{"formula": "rock-salt PbTe", "sg": "Fm-3m", "xc": "MACE-MPA-0 (machine-learned potential)", "E_form [eV per atom]": -0.43, "lab value": "formation enthalpy = -70.8 kJ/mol (cubic)"}
{"formula": "cubic N2NbZr", "sg": "Fd-3m", "xc": "r2SCAN", "E_form [eV per atom]": -1.59}
{"formula": "ZrSiC2", "sg": "R3m", "xc": "r²SCAN+rVV10", "remark": "doubtful: it includes the strain energy of another functional's geometry", "E_form [eV per atom]": -0.09}
{"formula": "cubic AlInPt", "sg": "F-43m", "xc": "LDA", "E_form [eV per atom]": -0.59}
{"formula": "monoclinic F8PdPt", "sg": "C2", "xc": "PET-MAD-S 1.6 (machine-learned potential)", "E_form [eV per atom]": -1.40}
{"formula": "hexagonal HfN3Ta2", "sg": "P-6", "xc": "PW91", "E_form [eV per atom]": -1.38}
{"formula": "tetragonal PbS5Sn4", "sg": "I4/mmm", "xc": "PBEsol", "E_form [eV per atom]": -0.47}
{"formula": "monoclinic C3Nb4Ta2", "sg": "Cm", "xc": "r2SCAN", "remark": "doubtful: it includes the strain energy of another functional's geometry", "E_form [eV per atom]": -0.64}
{"formula": "tetragonal Li2O6TiW", "sg": "P4/m", "xc": "PBE", "remark": "doubtful: it includes the strain energy of another functional's geometry", "E_form [eV per atom]": -2.42}
{"formula": "Mg3SbH3", "sg": "Pm-3m", "xc": "PBEsol", "E_form [eV per atom]": 0.23}
{"formula": "orthorhombic Ge4SSeTe2", "sg": "Pmm2", "xc": "PET-OMat-S (machine-learned potential)", "E_form [eV per atom]": -0.12}
{"formula": "triclinic Al2Ga2N5Sc", "sg": "P1", "xc": "PBE", "E_form [eV per atom]": -0.81}
{"formula": "orthorhombic Ba2GaO6V", "sg": "Pmm2", "xc": "PBE", "E_form [eV per atom]": -2.46}
{"formula": "Mo6PtAl", "sg": "Pm-3", "xc": "vdW-DF2", "remark": "doubtful: it includes the strain energy of another functional's geometry", "E_form [eV per atom]": -0.10}
{"formula": "trigonal AlAs4Ga3", "sg": "P3m1", "xc": "PET-MAD-S 1.6 (machine-learned potential)", "E_form [eV per atom]": -0.47}
{"formula": "WNb2CN2", "sg": "C2", "xc": "PBE", "remark": "doubtful: it includes the strain energy of another functional's geometry", "E_form [eV per atom]": -0.76}
{"formula": "ZnGeO3", "sg": "R3m", "xc": "r²SCAN+D3(BJ)", "E_form [eV per atom]": -1.46}
{"formula": "BaZn2Si2", "sg": "Imm2", "xc": "PBE", "E_form [eV per atom]": -0.21}
{"formula": "LiZn", "sg": "Pm-3m", "xc": "r2SCAN", "remark": "doubtful: it includes the strain energy of another functional's geometry", "E_form [eV per atom]": -0.11}
{"formula": "Mg3SnZn2O6", "sg": "Cm", "xc": "PBEsol", "E_form [eV per atom]": -2.00}
{"formula": "monoclinic HfO4Si", "sg": "P2", "xc": "SevenNet-0+D3(BJ) (machine-learned potential)", "E_form [eV per atom]": -3.08, "lab value": "HfO4Si (hafnon (zircon structure), I41/amd): formation enthalpy = -2050.6 kJ/mol, or -3.5422 eV/atom (298 K, drop solution calorimetry)"}
{"formula": "cubic O2Zr", "xc": "rSCAN", "remark": "doubtful: it includes the strain energy of another functional's geometry", "E_form [eV per atom]": -3.73, "lab value": "O2Zr (α, monoclinic, P21/c): formation enthalpy = -263.04 kcal/mol (single crystal, 298.15 K)"}
{"formula": "orthorhombic AgPtTa3W3", "sg": "Pmmm", "xc": "LDA", "E_form [eV per atom]": 0.05}
{"formula": "rhombohedral CuMgO2", "sg": "R-3m", "xc": "r2SCAN", "remark": "doubtful: it includes the strain energy of another functional's geometry", "E_form [eV per atom]": -1.75}